With BEEF-vdW, we obtain for BaCoAuP (No. 129) a theoretical band gap Eg of 0.00 eV.
With LDA, we obtain for a (010)-oriented CuClI surface (No. 2) (11.7-Å-thick slab) a density of states within about 0.2 eV of the Fermi energy of 1.149 states/eV per atom.
Calculations on a neutral Ge-on-Si antisite (site 1 of 5) in Ge2Si9C (Cm) (48-atom cell) with r2SCAN yield a mean outward displacement of first-shell atoms from the defect site of 0.054 Å and a largest host-atom relaxation distance of 0.057 Å.
With PBEsol, we obtain for a neutral vacant Cr site in CrMnFeGa (No. 216) (32-atom supercell) (remark: doubtful) a mean outward displacement of first-shell atoms from the defect site of -0.009 Å and a largest host-atom relaxation distance of 0.046 Å.
With PBEsol, we obtain for Cu substituting for Co in TaCo2Al (Fm-3m) (1 in 16) a density of states within about 0.4 eV of the Fermi energy of 0.529 states/eV per atom, a spin polarization P close to the Fermi level of 2.37 %, a total spin moment ms of the cell of 13.81 μ_B and a largest local spin magnetic moment μ_spin of 1.026 μ_B.
With TM, we obtain for S incorporated on the C sublattice in Y3SnC (No. 166) (substituted fraction x = 1/7) a density of states within about 0.4 eV of the Fermi energy of 0.490 states/eV per atom.
With r2SCAN, we obtain for the (100) surface of KPbF2Br (Cmcm) (11.9 Å film) a surface energy of 0.34 J/m^2.
With r2SCAN, we obtain for Mn incorporated on the Co sublattice in CoPt3 (No. 187) (substituted fraction x = 1/9) a density of states within about 0.4 eV of the Fermi energy of 0.816 states/eV per atom, a spin polarization P close to the Fermi level of -23.87 % and a largest local spin magnetic moment μ_spin of 3.977 μ_B.
With r²SCAN+rVV10, we obtain for Sn4S6SeTe (No. 156) a density of states within about 0.4 eV of the Fermi energy of 0.147 states/eV per atom.
With SOGGA, we obtain for B incorporated on the C sublattice in Ta4GaAlC2 (No. 187) (substituted fraction x = 1/8) a density of states within about 0.4 eV of the Fermi energy of 0.324 states/eV per atom.
Calculations on a neutral Nb vacancy (14-fold site) in TaNb2W2Mo (Amm2) (24-atom cell) with PBEsol yield a density of states within about 0.4 eV of the Fermi energy of 0.758 states/eV per atom.
With N12-SX, we obtain for CdHg5S6 (No. 1) a theoretical max. energy gap near EF of 2.258 eV and a theoretical HOMO-LUMO gap of 2.258 eV.
With PBEsol, we obtain for a (001)-oriented RhCo surface (No. 12) (4.3-Å-thick slab) a WF of 4.93 eV.
With r2SCAN, we obtain for a neutral Sr vacancy in SrLaAuIn (F-43m) (32-atom cell) a density of states within about 0.4 eV of the Fermi energy of 0.683 states/eV per atom.
Calculations on a (110)-oriented K3ReH6 surface (No. 225) (6.0-Å-thick slab) with optB88-vdW yield a largest local spin magnetic moment μ_spin of 1.428 μ_B.
With HSE06, we obtain for a (110)-oriented K2PuCl6 surface (No. 12) (5.9-Å-thick slab) a net magnetization of 0.44 μB per atom.